[transition-state theory on ωB97M-V//r²SCAN+rVV10] dehydrated amorphous SiO2 with 1.4 free OH groups per nm² and strained, exposed Si atoms, reaction HfCp(NMe2)3 → Hf(C5H5)(NMe2)2* + NMe2* (opening one of the surface's Si-O bonds; HfCp(NMe2)3 = (cyclopentadienyl)tris(dimethylamido)hafnium), lateral cell area 1.45 nm², under 10 Pa of gas (remark: r2SCAN+rVV10 missed its lab check on sticking probabilities; a lower path may exist; an unconfirmed saddle; one patch of a glass that a learned potential made; the adsorbed molecule has a nearly broken bond; the slab has a lower form; with estimated vibrations): Arrhenius activation energy of the reaction from the adsorbed state (250 °C) = 1.29 eV, log10 of the rate constant of the reaction from the adsorbed state in s⁻¹ (250 °C) = 4.3
[RPBE ΔSCF on r²SCAN+rVV10 geometries] clean RuAl(110) surface, O atom (bonded to W, and to Al and Ru of the surface) of intact adsorbed WOCl4, surface coverage 1.00 nm⁻² (remark: not checked against measurements; at best metastable, as a reacted form is lower): core-level O 1s binding-energy shift (relative to O bonded to W in gaseous WOCl4, after adding the adsorbate-free surface's work function) = -3.27 eV
[transition-state theory on rev-vdW-DF2//r²SCAN+rVV10] bare W(110), reaction [C2H3O2]* + Mo(C6H6)2 → [C2H3O2]Mo(C6H6)* + C6H6 at a full inhibitor layer of acetic acid (bound by AcOH → C2H3O2* + ½ H2; 7.4 per nm²), less one molecule per cell,, 1.48 nm² cell, gas at 10 Pa (remark: not checked against measurements; a lower path may exist; from a constrained structure, not a true saddle; the top may be a constrained point on the way into the layer; the true top may be higher; with estimated vibrations): Arrhenius activation energy of the reaction from the adsorbed state (250 °C) = 2.98 eV, log10 of the rate constant of the reaction from the adsorbed state in s⁻¹ (250 °C) = -16.7
[hybrid DFT (HSE06)] alpha-Al2O3 (R-3c), interstitial Fe, charge +1, spin 3/2, about Ci symmetry, nucleus: Al with 6 O at 1.84 to 1.97 Å, 3.68 Å from the atom with the most spin, mean of 2 alike (remark: the isotropic part lacks core polarization): principal ²⁷Al hyperfine value (smallest in size) = 0.99 MHz, principal ²⁷Al hyperfine value (middle in size) = 1.11 MHz, principal ²⁷Al hyperfine value (largest in size) = 2.44 MHz
[r²SCAN+rVV10//rev-vdW-DF2] decomposition of chemisorbed or physisorbed CH3Cl to surface-bound CH3 and Cl on Al/Rh-terminated RhAl(110) (remark: not checked against measurements): reaction energy (each species adsorbed separately) = -1.33 eV
[PBEsol on HSE06 geometries] zinc blende SiGe, H interstitial complexed with a C dopant on a Si site, an ordered alloy, charge 0, spin 1/2, about C3v symmetry, nucleus: Ge with 1 H at 2.16 Å and 3 Si at 2.35 Å, with the most spin: net spin on the atom (in its Voronoi cell) = 0.311 electrons
[ωB97M-V//ωB97X-D3(BJ)] the gas-phase ligand exchange ZrF4 + AlH3 → ZrHF3 + AlH2F (remark: not checked against measurements): reaction enthalpy at 298 K = 30.0 kJ/mol, Gibbs energy of reaction at 100 °C and 1 bar = 21.0 kJ/mol, Gibbs energy of reaction at 200 °C and 1 bar = 18.6 kJ/mol, Gibbs energy of reaction at 300 °C and 1 bar = 16.3 kJ/mol, Gibbs energy of reaction at 400 °C and 1 bar = 13.9 kJ/mol
[r²SCAN+rVV10//rev-vdW-DF2] the reaction CH2CHCO* + O* → CHCHCO* + OH* on Co(0001) (remark: not checked against measurements): reaction energy (each species adsorbed separately) = 0.10 eV